rev-vdW-DF2 predicts that tantalum aluminum carbide (Ta3AlC) (Pm-3m) has a ΔEf of -0.12 eV/atom.
SevenNet-0 (machine-learned potential) predicts that the Sr-La-Bi compound Sr3LaBi2 (Immm) has a ΔEf of -0.76 eV/atom.